DFT results

Compound; Method; Remark; Calculated Tauc gap [eV]; Index of refraction at 633 nm
amorphous Hf59Al28Ge13 oxide; r²SCAN with HSE06's shift; a learned potential made the glass; 5.56; 1.938